Simulation summary

formula & space group & system & method & remark & result \\
\hline
Mo-Ag compound Mo$_5$Ag$_2$ & I4/mmm, No. 139 & point defect Zn$_{Ag}$, 25% Zn substitution & HSE06 & - & density of states within about 0.4 eV of the Fermi energy 0.612 states/eV per atom \\
cubic Laves phase YbCo$_2$ & - & - & HISS & - & density of states within about 0.4 eV of the Fermi energy 0.358 states/eV per atom; degree of spin polarisation around E$_F$ -46.41 %; largest local magnetic moment (spin contribution) 1.806 μ_B \\
Ti-Mo-Al compound Ti$_4$Mo$_3$Al$_9$ & P4/mmm, No. 123 & - & r²SCAN-L & - & density of states within about 0.4 eV of the Fermi energy 0.642 states/eV per atom \\
La-Al compound LaAl & Cmcm, No. 63 & point defect Ga$_{Al}$ (10-fold site), 1 out of 16 & r2SCAN & - & density of states within about 0.4 eV of the Fermi energy 0.617 states/eV per atom \\
Sc2AlN & P63/mmc & - & TASK & - & density of states within about 0.4 eV of the Fermi energy 0.448 states/eV per atom \\
Ag12Ga3Sn & P4/mmm & Li substituting for Ga (site 2 of 2), 1 in 6 & HSE06 & doubtful: the k-mesh, or the interpolation on it, may be too coarse & density of states within about 0.4 eV of the Fermi energy 0.291 states/eV per atom \\
double perovskite MgLa$_2$RhO$_6$ & - & - & SOGGA & - & density of states within about 0.4 eV of the Fermi energy 0.498 states/eV per atom; degree of spin polarisation around E$_F$ -35.33 %; largest local magnetic moment (spin contribution) 0.563 μ_B \\
Nb-Ru compound Nb$_5$Ru & C2/m, No. 12 & point defect Ta$_{Nb}$ (site 1 of 3), 1 out of 20 & HSE12s & - & density of states within about 0.4 eV of the Fermi energy 0.705 states/eV per atom \\
Mo-Al compound Mo$_4$Al$_3$ & I4/mmm, No. 139 & point defect Pb$_{Al}$ (next to 8 Al and 6 Mo), 1 out of 15 & rev-vdW-DF2 & - & density of states within about 0.4 eV of the Fermi energy 0.531 states/eV per atom \\
zirconium palladium silicide ZrPd$_2$Si$_2$ & Cmc2$_1$, No. 36 & - & PBEsol & - & density of states within about 0.4 eV of the Fermi energy 0.399 states/eV per atom \\
Ba-Mg-Ga compound BaMg$_3$Ga$_2$ & P$\bar{1}$, No. 2 & - & SCAN+rVV10 & - & density of states within about 0.4 eV of the Fermi energy 0.460 states/eV per atom \\
cubic dititanium carbide & - & - & LDA & - & density of states within about 0.4 eV of the Fermi energy 0.536 states/eV per atom \\
Hf-Fe-Pt compound HfFe$_4$Pt & F$\bar{4}$3m, No. 216 & - & HSE06 & - & density of states within about 0.4 eV of the Fermi energy 0.546 states/eV per atom; degree of spin polarisation around E$_F$ -29.40 %; largest local magnetic moment (spin contribution) 3.021 μ_B \\
Mg-Sc-Sn compound Mg$_2$ScSn & P4/mmm, No. 123 & point defect Bi$_{Sn}$, 1 out of 8 & SOGGA & - & density of states within about 0.4 eV of the Fermi energy 0.437 states/eV per atom \\
La2BiS & R-3m & Ba substituting for La, 1 in 14 & r2SCAN & - & density of states within about 0.4 eV of the Fermi energy 0.436 states/eV per atom \\
NbPt3 & Pmmn & Au substituting for Pt (site 2 of 2), 1 in 24 & r²SCAN+SOC & - & density of states within about 0.4 eV of the Fermi energy 0.542 states/eV per atom \\
Ca-Pt-Sn compound Ca$_2$Pt$_3$Sn & R$\bar{3}$m, No. 166 & point defect Au$_{Pt}$, 1 out of 12 & r2SCAN & - & density of states within about 0.4 eV of the Fermi energy 0.421 states/eV per atom \\
2H-TaS2 & P63/mmc & C substituting for S, 1 in 16 & HISS & - & density of states within about 0.4 eV of the Fermi energy 0.347 states/eV per atom \\
yttrium rhodium silicide YRh$_4$Si$_2$ & P4$_2$/mnm, No. 136 & point defect Ga$_{Si}$, 1 out of 8 & HISS & - & density of states within about 0.4 eV of the Fermi energy 0.397 states/eV per atom \\
indium gold antimonide InAu$_2$Sb & Pmmn, No. 59 & - & r²SCAN+rVV10 & - & density of states within about 0.4 eV of the Fermi energy 0.338 states/eV per atom \\
molybdenum nickel boride Mo$_3$NiB$_3$ & Cmcm, No. 63 & - & vdW-DF2 & - & density of states within about 0.4 eV of the Fermi energy 0.398 states/eV per atom \\
Y$_6$Ge$_2$SbSe$_3$ & P$\bar{1}$, No. 2 & - & r²SCAN+SOC & - & density of states within about 0.4 eV of the Fermi energy 0.212 states/eV per atom \\
Ca-Cd compound CaCd$_2$ & P6$_3$/mmc, No. 194 & point defect Na$_{Ca}$, 1 out of 12 & vdW-DF3-opt2 & - & density of states within about 0.4 eV of the Fermi energy 0.472 states/eV per atom \\
W-Cr-Fe-Al compound WCrFeAl & F$\bar{4}$3m, No. 216 & point defect Ge$_{Al}$, 1 out of 8 & r2SCAN & doubtful: the cells may be in different spin or electronic states, so their differences needn't come from the stated change & density of states within about 0.4 eV of the Fermi energy 0.817 states/eV per atom; degree of spin polarisation around E$_F$ -9.14 %; largest local magnetic moment (spin contribution) 2.539 μ_B \\
lanthanum zirconium nitride LaZrN$_2$ & R$\bar{3}$m, No. 166 & point defect Pb$_{Zr}$, 1 out of 7 & HSE06 & - & density of states within about 0.4 eV of the Fermi energy 0.216 states/eV per atom \\
Ti-In compound Ti$_2$In$_3$ & P4/m, No. 83 & Ti-site vanadium, 1 out of 12 & PBEsol & - & density of states within about 0.4 eV of the Fermi energy 0.675 states/eV per atom; degree of spin polarisation around E$_F$ 0.76 %; net spin magnetisation per cell 0.253 μ_B; largest local magnetic moment (spin contribution) 0.418 μ_B \\
zirconium titanium niobium nitride Zr$_4$Ti$_2$NbN$_7$ & R$\bar{3}$m, No. 166 & - & GAM & - & density of states within about 0.4 eV of the Fermi energy 0.407 states/eV per atom \\
delta-Pd$_2$Al$_3$ & - & point defect W$_{Al}$ (6-fold site), 2.38% W substitution & r²SCAN-L & - & density of states within about 0.4 eV of the Fermi energy 0.284 states/eV per atom \\
ordered ZrI$_{0.5}$Br$_{2.5}$ & Amm2, No. 38 & point defect V$_{I}^{0}$, 32-atom host supercell & rVV10 & - & density of states within about 0.4 eV of the Fermi energy 0.718 states/eV per atom \\
hafnium telluride Hf$_3$Te$_2$ & I4/mmm, No. 139 & point defect Ti$_{Hf}$ (10-fold site), 3.7% Ti substitution & LDA & - & density of states within about 0.4 eV of the Fermi energy 0.634 states/eV per atom \\
Au-Ag-In compound Au$_5$Ag$_4$In$_2$ & Pbam, No. 55 & - & r2SCAN & - & density of states within about 0.4 eV of the Fermi energy 0.278 states/eV per atom \\
strontium calcium zinc nitride SrCa$_2$ZnN & Pmmm, No. 47 & point defect C$_{N}$, 1 out of 6 & HSEsol & - & density of states within about 0.4 eV of the Fermi energy 0.555 states/eV per atom \\